First-principles data

DFT (r2SCAN) gives Cu$_{3}$Ga$_{2}$ [C2/m, monoclinic] a DOS near E$_{F}$ (about ±0.2 eV) of 0.255 states/eV per atom, a G$_{Hill}$ of 42.09 GPa, a Hill Young's modulus E$_{H}$ of 113.7 GPa, a directionally averaged bare plasma frequency of 8.405 eV, a direction-averaged ρλ of 8.386 10⁻¹⁶ Ω m² and a Poisson's ratio (Voigt–Reuss–Hill average) of 0.351.
r2SCAN+rVV10 predicts that Al$_{4}$SeS$_{5}$ [P1, triclinic] has a reciprocal of the direction-averaged inverse hole effective mass of 1.488 m₀ and a ΔH$_{mix}$ relative to Al$_{2}$Se$_{3}$ (Cc) and Al$_{2}$S$_{3}$ (Cc) of 2.454 meV per atom.
HSEsol+SOC predicts that hafnium zirconium titanium sulfide (HfZrTiS6) [P312, #149] has a computed electronic band gap of 1.26 eV.
rev-vdW-DF2 gives In$_{4}$AlP$_{5}$ [Imm2, orthorhombic] (remark: doubtful: it includes the strain energy of another functional's geometry) a heat of formation of -0.28 eV/atom.
r2SCAN+D3(BJ) gives gray As [R-3m] (-3% uniaxial strain along [11-20]) a lowest optical phonon frequency at Γ (imaginary shown as negative) of 187.7 cm^-1.
PBEsol+DMFT predicts that ruthenium monosilicide [Pnma, orthorhombic] (keeping the PtSi lattice) has a highest long-lived on-site d-electron moment in the paramagnetic (PM) phase of 0.165 Bohr magnetons, a largest instantaneous d-shell magnetic moment of 1.476 Bohr magnetons and a ratio of the quasiparticle effective mass to the band mass of 1.208.
DFT (PBEsol) gives InGa$_{4}$Sb$_{2}$As$_{3}$ [R3m, rhombohedral] a heat of formation of -0.16 eV/atom.
DFT (r2SCAN) gives Zn$_{3}$Ga$_{3}$Si$_{2}$TaO$_{14}$ [P321, trigonal] a heat of formation of -2.26 eV/atom.
DFT (PBEsol) predicts that V$_{6}$IrCo [Pm-3, cubic] has an EPC constant λ of 0.361 and an electron mean free path (EMFP) at 300 K of 4.281 nm.
HISS predicts that VCuAl [P4/nmm, tetragonal] has a DOS near E$_{F}$ (about ±0.2 eV) of 0.315 states/eV per atom.
SOGGA predicts that InB4P5 [R3m] has a DOS near E$_{F}$ (about ±0.2 eV) of 0.151 states/eV per atom.
MS-PBEl gives tungsten(VI) oxide [P4/nmm, tetragonal] (ε$_{biax}$ = -2.4% in the (100) plane) an elastic strain energy of 13.14 meV per atom and a mean biaxial stress (tension positive) of -6.094 GPa.
PET-MAD-S 1.6 (machine-learned potential) gives ZnY$_{2}$ScC [P4/mmm, tetragonal] a lowest optical phonon frequency at Γ (imaginary shown as negative) of 69.65 cm^-1.
DFT (r2SCAN) gives AgAu$_{2}$Al [P6$_{3}$/mmc, hexagonal] a heat of formation of -0.19 eV/atom.
CAM-B3LYP predicts that zinc silicon nitride [I-42d, tetragonal] (under 5 GPa) has a computed electronic band gap of 7.88 eV.
DFT (PBEsol) predicts that NiPt$_{2}$Pd [P4/mmm, tetragonal] has a computed electronic band gap of 0.00 eV.
r2SCAN+D3(BJ) predicts that PbMnBr$_{2}$I$_{2}$ [C2/m, monoclinic] has a magnetization M of 0.83 Bohr magnetons per atom.
DFT (PBEsol) gives InGa$_{2}$AsSb$_{2}$ [P3m1, trigonal] (ε$_{biax}$ = -3% in the (10-10) plane) a DOS near E$_{F}$ (about ±0.2 eV) of 0.072 states/eV per atom, an elastic strain energy of 16.34 meV per atom and a mean biaxial stress (tension positive) of -3.104 GPa.
rVV10 gives Y2GeBr2 [R-3m] a heat of formation of -1.63 eV/atom.
SevenNet-l3i5 (machine-learned potential) gives Zr$_{3}$Ir$_{2}$PdAl$_{3}$ [P-62m, hexagonal] a lowest optical phonon frequency at Γ (imaginary shown as negative) of 68.70 cm^-1.
DFT (PBEsol) gives NaGaSi [P6$_{3}$/mmc, hexagonal] a bulk modulus of 39 GPa.
PET-OMat-S (machine-learned potential) predicts that LiTaPtZn [F-43m, cubic] has a polycrystalline longitudinal elastic wave velocity v$_{l}$ of 4.443 km s⁻¹, a transverse acoustic velocity v$_{T}$ in polycrystalline form of 2.315 km s⁻¹ and a Debye temperature from elastic constants of 314.6 K.
PET-OMat-S (machine-learned potential) predicts that NbW4MoC6 [P-6m2] has an elastic stiffness coefficient c$_{44}$ of 215.5 GPa, a Poisson's ratio (Voigt–Reuss–Hill average) of 0.226, a polycrystalline longitudinal elastic wave velocity v$_{l}$ of 7.190 km s⁻¹, a transverse acoustic velocity v$_{T}$ in polycrystalline form of 4.277 km s⁻¹ and a Debye temperature from elastic constants of 639.2 K.
PBEsol+SOC predicts that CuSbS [Pmn21] has a DOS near E$_{F}$ (about ±0.2 eV) of 0.352 states/eV per atom.